Mn4Rh4CuIr3Si4 in P-43m, No. 215 | SCAN+rVV10 (remark: doubtful: it includes the strain energy of another functional's geometry) | energy of formation -0.6 eV/atom